Computed values

amorphous indium zinc oxide with an atomic In:Zn ratio of 2:1, O atom (bonded to 3 In and 1 Zn; 3.62 Å from the defect) at an O vacancy holding two H (charge 0; as two H on metals; the missing O was bonded to 4 In; nearest metals In at 1.7 Å, In at 2.4 Å, In at 2.4 Å, In at 2.8 Å and Zn at 3.7 Å) by DFT (r2SCAN) (remark: such values missed their lab check; a learned potential made the glass; includes a lasting rearrangement of the glass) → ¹⁷O NMR quadrupolar coupling parameter C_Q -2.09 MHz, quadrupole asymmetry parameter η 0.82
amorphous indium gallium oxide with an atomic In:Ga ratio of 2:1, O atom (bonded to 2 In and 1 Ga; 3.53 Å from the defect) at interstitial H (charge -1; as H on metal; nearest metals Ga at 1.7 Å, In at 1.9 Å, Ga at 3.0 Å, In at 3.2 Å and In at 3.4 Å) by LAK on r2SCAN geometries (remark: such values missed their lab check; a learned potential made the glass; the structure isn't a minimum in HSE06; usually not the lowest form at this charge) → ¹⁷O NMR quadrupolar coupling parameter C_Q 4.25 MHz
amorphous gallium zinc oxide with an atomic Ga:Zn ratio of 5:1, O atom (bonded to 3 Ga; 2.86 Å from the defect) at interstitial H (charge -1; as H on metal; nearest metals Ga at 1.5 Å, Zn at 2.2 Å, Ga at 2.7 Å, Ga at 3.0 Å and Ga at 3.3 Å) by HSE06 on r2SCAN geometries (remark: such values missed their lab check; a learned potential made the glass; usually not the lowest form at this charge; includes a lasting rearrangement of the glass) → ¹⁷O NMR quadrupolar coupling parameter C_Q 6.68 MHz
amorphous gallium zinc oxide with an atomic Ga:Zn ratio of 2:1, O atom (bonded to 2 Ga and 1 Zn; 2.77 Å from the defect) at an O vacancy holding two H (charge 0; as two H on metals; the missing O was bonded to 2 Ga and 1 Zn; nearest metals Ga at 2.0 Å, Zn at 2.0 Å, Ga at 2.3 Å, Ga at 3.2 Å and Ga at 3.2 Å) by HSE06 on r2SCAN geometries (remark: such values missed their lab check; a learned potential made the glass) → ¹⁷O NMR quadrupolar coupling parameter C_Q 6.06 MHz
amorphous indium gallium zinc oxide with an atomic ratio of In:Ga:Zn = 2:1:2, O atom (neighbours Ga at 1.83 Å (which has 4 O), Zn at 1.97 Å (3 O), In at 2.13 Å (4 O); 2.75 Å from the defect) at an O vacancy (charge 0; the missing O was bonded to 2 In and 1 Zn; nearest metals In at 1.7 Å, In at 1.9 Å, Zn at 2.0 Å, Zn at 2.9 Å and Ga at 3.6 Å) by HSE06 on r2SCAN geometries (remark: such values missed their lab check; a learned potential made the glass; the sign means little, as η is near 1) → ¹⁷O NMR quadrupolar coupling parameter C_Q -5.27 MHz, quadrupole asymmetry parameter η 0.93
amorphous indium zinc oxide with an atomic In:Zn ratio of 5:1, O atom (bonded to 2 In and 1 Zn; 3.99 Å from the defect) at an O vacancy (charge 0; the missing O was bonded to 3 In; nearest metals In at 1.6 Å, In at 1.7 Å, In at 2.0 Å and In at 3.8 Å) by DFT (r2SCAN) (remark: such values missed their lab check; a learned potential made the glass) → ¹⁷O NMR quadrupolar coupling parameter C_Q 4.81 MHz, quadrupole asymmetry parameter η 0.42
amorphous indium gallium oxide with an atomic In:Ga ratio of 1:2, O atom (bonded to 3 Ga; 2.74 Å from the defect) at an O vacancy holding one H (charge +1; as H on metal; the missing O was bonded to 1 In and 3 Ga; nearest metals Ga at 1.9 Å, Ga at 1.9 Å, Ga at 2.4 Å, In at 2.7 Å and Ga at 3.2 Å) by LAK on r2SCAN geometries (remark: such values missed their lab check; a learned potential made the glass) → ¹⁷O NMR quadrupolar coupling parameter C_Q 5.53 MHz
amorphous In-Ga-Zn oxide (In:Ga:Zn = 5:1:3), O atom (bonded to 2 In and 1 Ga at 1.85 to 2.20 Å), defect-free, quenched sample 5 by HSE06 on r2SCAN geometries (remark: such values missed their lab check; a learned potential made the glass) → ¹⁷O NMR quadrupolar coupling parameter C_Q 4.54 MHz
amorphous indium gallium zinc oxide with an atomic ratio of In:Ga:Zn = 3:2:1, O atom (bonded to 3 In and 1 Ga at 1.91 to 2.20 Å), non-defective cell, melt-quench realization 5 by DFT (r2SCAN) (remark: such values missed their lab check; a learned potential made the glass) → ¹⁷O NMR quadrupolar coupling parameter C_Q -2.48 MHz, quadrupole asymmetry parameter η 0.56
amorphous indium gallium oxide with an atomic In:Ga ratio of 1:1, O atom (bonded to 3 Ga; 2.95 Å from the defect) at interstitial H (charge -1; as a hydroxyl; nearest metals In at 2.4 Å, Ga at 2.6 Å, In at 2.8 Å, Ga at 3.1 Å and Ga at 3.3 Å) by HSE06 on r2SCAN geometries (remark: such values missed their lab check; a learned potential made the glass; metals trap two of the electrons, and in HSE06 such forms are almost never as stable as charge +1; the sign means little, as η is near 1) → ¹⁷O NMR quadrupolar coupling parameter C_Q 3.95 MHz
amorphous indium gallium zinc oxide with an atomic ratio of In:Ga:Zn = 5:1:6, O atom (bonded to 1 In and 3 Zn at 1.99 to 2.38 Å), non-defective cell, melt-quench realization 7 by DFT (r2SCAN) (remark: such values missed their lab check; a learned potential made the glass; the sign means little, as η is near 1) → ¹⁷O NMR quadrupolar coupling parameter C_Q -3.54 MHz, quadrupole asymmetry parameter η 0.99
amorphous Ga2O3, O atom (bonded to 3 Ga; 3.63 Å from the defect) (the lower in coupling of 2 such) at an O vacancy (charge +2; the missing O was bonded to 3 Ga; nearest metals Ga at 1.7 Å, Ga at 2.1 Å, Ga at 2.8 Å, Ga at 3.1 Å and Ga at 3.6 Å) by DFT (r2SCAN) (remark: such values missed their lab check; a learned potential made the glass; includes a lasting rearrangement of the glass) → ¹⁷O NMR quadrupolar coupling parameter C_Q 5.48 MHz, quadrupole asymmetry parameter η 0.17
amorphous indium zinc oxide with an atomic In:Zn ratio of 1:1, O atom (bonded to 3 In and 1 Zn; 3.46 Å from the defect) at an O vacancy (charge 0; the missing O was bonded to 1 In and 2 Zn; nearest metals In at 1.2 Å, Zn at 1.8 Å, Zn at 1.8 Å, In at 3.4 Å and Zn at 3.5 Å) by LAK on r2SCAN geometries (remark: such values missed their lab check; a learned potential made the glass) → ¹⁷O NMR quadrupolar coupling parameter C_Q -2.45 MHz
amorphous indium gallium zinc oxide with an atomic ratio of In:Ga:Zn = 1:4:1, O atom (bonded to 2 Ga and 1 Zn; 3.46 Å from the defect) at interstitial H (charge +1; as a hydroxyl; nearest metals Ga at 2.3 Å, Ga at 2.6 Å, In at 2.7 Å, Zn at 3.0 Å and Ga at 3.2 Å) by HSE06 on r2SCAN geometries (remark: such values missed their lab check; a learned potential made the glass) → ¹⁷O NMR quadrupolar coupling parameter C_Q -4.80 MHz
amorphous gallium zinc oxide with an atomic Ga:Zn ratio of 1:5, O atom (bonded to 4 Zn; 3.59 Å from the defect) at an O vacancy (charge +2; the missing O was bonded to 1 Ga and 3 Zn; nearest metals Zn at 1.8 Å, Zn at 2.1 Å, Zn at 2.3 Å, Ga at 2.5 Å and Zn at 3.2 Å) by LAK on r2SCAN geometries (remark: such values missed their lab check; a learned potential made the glass) → ¹⁷O NMR quadrupolar coupling parameter C_Q -1.83 MHz
amorphous In-Ga-Zn oxide (In:Ga:Zn = 2:3:1), O atom (bonded to 1 In and 3 Ga at 1.88 to 2.30 Å), defect-free, quenched sample 5 by DFT (r2SCAN) (remark: such values missed their lab check; a learned potential made the glass) → ¹⁷O NMR quadrupolar coupling parameter C_Q -2.15 MHz, quadrupole asymmetry parameter η 0.35